Calculated properties

BaSbAsO6 in P312, no. 149 by DFT-HSE06 → calculated energy gap 5.07 eV
Zr2PtNiGe4 in Pm, neutral Pt-on-Ni antisite, 32-atom cell, from the pure elements by MACE-MPA-0 (machine-learned potential) (remark: doubtful: it relaxed to a cell whose proportions differ from the given one's by over 8%) → defect formation enthalpy ΔH_f -0.65 eV